Simulation summary

Formula, Space group, Case, Method, Remark, Substitution energy E_sub [eV]
Hf₃TiN₄, No. 123, "nitrogen-site oxygen (next to 2 Hf and 4 Ti), 1/16 substitution", r2SCAN meta-GGA, -, -1.52
TaNi₅, No. 216, "nickel-site copper (16-fold site), 1/20 substitution", DFT (PBEsol), -, 0.09
gamma2-Mn₅Al₈, -, "aluminum-site ruthenium (next to 8 Al and 3 Mn), 1/16 substitution", r2SCAN+rVV10, doubtful: it includes the strain energy of another functional's geometry, -1.30
TiNb₂Al₂, No. 127, "titanium-site molybdenum, 1/6 substitution", DFT (PBEsol), -, 0.31
V3Cr4, R-3, "Sn substituting for V, 1 in 12", PET-OMat-S (machine-learned potential), -, 1.26
NaBa₃Nb₂O₉, No. 164, "oxygen-site nitrogen (next to 2 Nb), 1/18 substitution", HSE06 hybrid DFT, doubtful: the cell isn't fully relaxed, 4.25
Hg₂Zn₄S₃Se₃, No. 1, "zinc-site aluminum (site 2 of 4), 1/8 substitution", DFT (PBEsol), -, 0.46
BaSrAg2Te2F2, P4mm, "S substituting for F, 1 in 8", DFT (PBEsol), -, 4.57